In2PdHg2Cl8 [C2/m] / DFT (r2SCAN) (remark: doubtful) / mean electron effective mass: 1.98 electron masses
Zn2Cu4SiGeSe4Te4 [Amm2, No. 38] / MACE-MPA-0 (machine-learned potential) / volume: 25 Å³ per atom
YSeCl [Pmmn, No. 59] / DFT (LDA) (remark: doubtful) / hole mass (harmonic mean over directions): 0.659 m_e
Ag2Au7 [P-31m, No. 162] / MACE-MPA-0 (machine-learned potential) / shear modulus (Hill average): 22.46 GPa / Young's modulus (Hill average): 63.43 GPa / elastic constant C11: 156.9 GPa / elastic constant C12: 106.2 GPa / elastic constant C13: 97.97 GPa / elastic constant C33: 162.8 GPa
AlAg2NaCl6 [R3, No. 146], biaxial ε_∥ = +0.8%, (10-10) plane / DFT (r2SCAN) / calculated smallest direct gap: 3.391 eV
Co3Ta4 [P6/mmm, No. 191] / hybrid DFT (HSE06) / density of states within about 0.2 eV of the Fermi level: 0.479 states/eV per atom
CB4Cl6O [R3m, No. 160], at 1 gigapascals / rVV10 (remark: without LO-TO splitting) / highest zone-center phonon frequency: 2114 cm⁻¹
NbS [I4_1md, No. 109] / DFT (r2SCAN) / density of states within about 0.2 eV of the Fermi level: 0.545 states/eV per atom / mean Fermi velocity: 4.727 10⁵ m/s / shear modulus (Hill average): 102.0 GPa / Young's modulus (Hill average): 259.5 GPa / elastic constant C11: 332.1 GPa / elastic constant C12: 135.4 GPa